Simulation summary

Formula	Symmetry	Theory	Result
CuMnWCl$_6$ (copper manganese tungsten chloride)	P3	r2SCAN+U	signed distance to the hull of all other phases (positive above) 26 meV atom⁻¹
S$_6$O	P2$_1$	r2SCAN+D4	total magnetic moment per atom 0.00 Bohr magnetons per atom
Cs2Zn3N2S	Cc	r2SCAN meta-GGA	density 4.34 g/cc; signed distance to the hull of all other phases (positive above) 48 meV atom⁻¹; atomisation energy per atom 2.72 eV/atom
HClO	P4$_1$	r2SCAN+D4	atomic volume 19.7 Å^3/atom